parallel-stacked AlSe bilayer (GaSe structure) along the AbbA BccB → AbbA CaaC sliding path, sites lettered from the bottom, anions in capitals / DFT-LDA (remark: not checked against measurements) / monolayer C11^2D 77.4 N/m / monolayer C12^2D 19.1 N/m